Simulation summary

With r2SCAN meta-GGA, we obtain for SrPt2Al2 in I4/mmm, #139 a volume of 19.8 Å^3/atom.
With r2SCAN meta-GGA, we obtain for Y6Au5Ga in Immm a volume of 23.1 Å^3/atom.
With r2SCAN meta-GGA, we obtain for ZrTi2Ni6 in P-1 a volume of 12.8 Å^3/atom.
With r2SCAN+U+rVV10, we obtain for CsCaMn2Br8 in P-3, #147 a volume of 32.8 Å^3/atom.